DFT results

| crystal | space group | system | method | remark | result |
|---|---|---|---|---|---|
| HfO2 | Pca21 | Mo on Hf's site, with the pure elements as reservoirs | hybrid DFT (HSE06) | a hybrid suits this metal reservoir poorly; not checked against measurements | formation energy with the Fermi level at midgap 5.70 eV; defect charge state q (E_F at midgap) 0.00 e; formation energy (charge +2, Fermi level at VBM) 1.02 eV; formation energy (charge +1, Fermi level at VBM) 3.15 eV; formation energy (charge 0, Fermi level at VBM) 5.70 eV; formation energy (charge -1, Fermi level at VBM) 9.64 eV |
| NH2 adsorbed on Cu(111) | - | in-plane cell area 0.9 nm² | r²SCAN+rVV10//rev-vdW-DF2 | a forced packing, past saturation | E_f per adsorbate at 14.4 nm⁻² (average, referenced to NH3(g) and H2(g)) 0.72 eV |